Calculations on intermetallic Sc4Au3In (R-3m) (-2% biaxial strain in the (10-10) plane) with PET-OMat-S (machine-learned potential) yield a ΔE vs. the undeformed cell of 7.003 meV/atom and a mean biaxial stress (tension positive) of -2.764 GPa.
Calculations on Ti6ZnAl (Pm-3) with HSEsol (remark: without LO-TO splitting) yield a highest optical phonon frequency at Γ of 353 1/cm.
Calculations on K2ZrTeO6 (Fm-3m) with PBEsol yield a formation energy per atom of -2.17 eV atom⁻¹.
With HSE06, we obtain for ordered Si0.5Sn0.5 (P-6m2) (at 1 GPa) a theoretical band gap of 0.71 eV.
Calculations on YSc3C2Te2 (P3m1) with PBEsol yield a room-temperature resistivity of 47.1 uOhm cm.
Calculations on Mg2NbPd3 (P4/mmm) (+2% biaxial strain in the (100) plane) with r²SCAN (remark: doubtful) yield a ΔE vs. the undeformed cell of 9.553 meV/atom.
With PBEsol, we obtain for Sr3AuN (Pm-3m) an electronic DOS in a window of about ±0.2 eV centered on the Fermi energy of 0.533 states/eV per atom, a modulus of rigidity (Hill average) of 26.90 GPa, a VRH-averaged elastic modulus E of 67.47 GPa, a second-order elastic constant C11 of 96.24 GPa, a second-order elastic constant C12 of 20.49 GPa and a second-order elastic constant C44 of 21.34 GPa.
With PBEsol, we obtain for intermetallic Nb3Rh (Pm-3n) a bulk modulus B of 220 GPa.